Calculated properties

Ga<sub>2</sub>Cr<sub>3</sub>VC<sub>2</sub> (P3m1, no. 156)
functional: r2SCAN meta-GGA
crystal density: 6.70 g/cm³
formation energy ΔE<sub>cp</sub> relative to the most competing phases: 24 meV atom⁻¹
atomisation energy per atom: 4.72 eV/atom
electronic density of states at the Fermi level N(E<sub>F</sub>): 0.58 per eV per atom

MgEr<sub>2</sub>Se<sub>4</sub> spinel(310) slab
functional: r2SCAN+rVV10
surface formation energy: 0.8 J/m2

NbTe<sub>5</sub> (Cmcm, no. 63)
functional: r2SCAN+rVV10
interlayer sliding barrier: 4.20 meV Å⁻²
sliding energy barrier (higher value if there are two interlayer gaps): 4.20 meV Å⁻²

GdMg2Cu9 (P63/mmc)
functional: r2SCAN meta-GGA
bulk modulus: 112 GPa